Calculated properties

With rev-vdW-DF2, we obtain for an isolated Hf adatom on the bare RuAl(110) surface (remark: the same calculation in r2SCAN+rVV10 missed its lab check on metal adatoms) an adsorption energy from the free atom (negative if bound) of -7.034 eV. With HSE06, we obtain for F on O's site next to Lu on Hf's site in monoclinic HfO2 (space group P21/c) (charge -1, spin 1/2, on the O site with 3 Hf at a mean 2.08 Å, about C1 symmetry, nucleus: Hf with 7 O at 2.07 to 2.25 Å, 3.2 Å from the atom with the most spin) a net spin on the atom (in its Voronoi cell) of 0.165 electrons, a net s spin on the atom (in its PAW sphere) of 0.001 electrons, a net p spin on the atom (in its PAW sphere) of 0.003 electrons and a net d spin on the atom (in its PAW sphere) of 0.138 electrons. Calculations on the gas-phase reaction CH2CCHNH2 → CH2CCH + NH2 with ωB97M-V//PBE0-D3(BJ) (remark: not checked against measurements) yield a reaction enthalpy at 298 K of 328.5 kJ/mol. Calculations on the reaction SiCl4* → SiCl3* + Cl* on Si-terminated IrSi(011) (axes b < a < c) precovered with 10.2 P per nm² (1.57 nm² cell) with harmonic transition-state theory on r2SCAN+rVV10//rev-vdW-DF2 (remark: the same calculation in rev-vdW-DF2 missed its lab check on clean surfaces' barriers; DFT didn't follow the whole path) yield a log10 of the forward rate constant in s⁻¹ (200 °C) of 4.5, a log10 of the forward rate constant in s⁻¹ (300 °C) of 5.8, a log10 of the forward rate constant in s⁻¹ (400 °C) of 6.8 and a log10 of the reaction probability per collision from the gas (300 °C) of -6.9. With LC-ωPBE-D3(BJ)/SMD//B3LYP-D4, we obtain for the aqueous cleavage of the Sn-O bond of Sn(OH)3-OSn(OH)2CH3 (a cluster model of a tin-oxo resist) by water (3 further explicit waters, in pure water, hydrolysis) (remark: this method missed its lab check; includes the metal's uptake of water; the metal may hold too few waters; forms with a further bridge, which can be much lower, were left out) a Gibbs energy of the product complex relative to the separated reactants (25 °C) of -38.3 kJ/mol. Calculations on polar orthorhombic Hf$_{0.5}$Zr$_{0.5}$O$_2$ (space group Pca2_1) with 3.12% of the cations replaced by Y and 1.56% of the anions replaced by F (zero stress, single Zr$_{16}$Hf$_{15}$YO$_{63}$F SQS, homogeneous polarization switching via Pbcm, O ions crossing the cation planes) with PBEsol (remark: the same calculation in r2SCAN+rVV10 missed its lab check; real films switch at far lower fields) yield an intrinsic coercive field from the path's steepest slope (forward) of 15.8 MV/cm and an intrinsic coercive field from the path's steepest slope (backward) of 15.8 MV/cm. Calculations on the reactant complex of the gas-phase ligand exchange Al(C2H5)(CH3)2 + Zn(C2H5)2 → Al(C2H5)2(CH3) + Zn(C2H5)(CH3) (singlet) with ωB97X-D3(BJ) yield a Al-C distance (bond that the reaction breaks) of 2.00 Å, a Al-C Mayer bond order (bond that the reaction breaks) of 0.97, a Zn-C distance (bond that the reaction breaks) of 2.06 Å, a Zn-C Mayer bond order (bond that the reaction breaks) of 0.73, a Al-C distance (bond that the reaction forms) of 2.29 Å and a Al-C Mayer bond order (bond that the reaction forms) of 0.32. With DD-PBE0 on HSE06 geometries, we obtain for Bi on Si's site next to Te on Si's site in diamond cubic Si (space group Fd-3m) (charge 0, spin 1/2, about C3v symmetry, nucleus: Si with 4 Si at 2.34 to 2.36 Å, 5.74 Å from the atom with the most spin, mean of 3 alike) (remark: probably depends on the cell's size) a net spin on the atom (in its Voronoi cell) of 0.005 electrons.